Simulation summary

formula	space group	theory	refractive index at long wavelengths	electronic permittivity	refractive index at 589 nm	birefringence at long wavelengths	birefringence at 589 nm	Abbe number
orthorhombic Ba4Ti3O10	Fmm2	r2SCAN shifted to the HSE06 gap	2.16	4.67	2.23	0.066	0.079	23